DFT results

Task: estimate the PBEsol ΔSCF on r2SCAN+rVV10 geometries result for a C atom (bonded to 3 C and Al; one of 3 alike) of intact adsorbed Al(tBu)3 on α-cristobalite SiO2(101) with 4.9 single silanols per nm² (coverage 0.61 per nm²) (remark: its lab check passed, but had no case like this).
Answer: C 1s BE (vs. E_vac of the adsorbate-free surface, one-point calibration to experiment) 288.75 eV

Task: estimate the HSE06 ΔSCF on r2SCAN+rVV10 geometries result for a C atom (bonded to 3 H and Si, and to Hf of the surface) of intact adsorbed SiMe3(NHSiMe3) on fluorinated monoclinic HfO2(001), with 7.6 bridging F per nm² (coverage 0.95 per nm²) (remark: its lab check passed, but had no case like this; one of several forms of this termination; the surface is metastable, as it has a lower form).
Answer: C 1s BE (vs. E_vac of the adsorbate-free surface, one-point calibration to experiment) 289.61 eV

Q: What does r2SCAN ΔSCF on r2SCAN+rVV10 geometries give for a C atom (in CO; bonded to O, and to 3 W of the surface) of the adsorbed product of the step Ni(CO)4 → Ni(CO)3* + CO* on clean W(110) (adsorption density 0.88 nm⁻²) (remark: its lab check passed, but had no case like this; the product may have lower forms)?
A: The C 1s binding energy (referenced to the Fermi level, calibrated to one measured line) is 284.81 eV.

Q: What does HSE06 ΔSCF on r2SCAN+rVV10 geometries give for a C atom (in a molecule with no bond to the surface; bonded to 3 H and Si; one of 6 alike) of intact adsorbed SiMe3(NHSiMe3) on amorphous Si3N4 surface with 4.3 NH2 and 4.3 NH groups per nm² (adsorption density 0.86 nm⁻²) (remark: its lab check passed, but had no case like this; one small patch, and a learned potential made the glass; the surface is metastable, as it has a lower form)?
A: The C 1s BE (vs. E_vac of the adsorbate-free surface, one-point calibration to experiment) is 288.28 eV.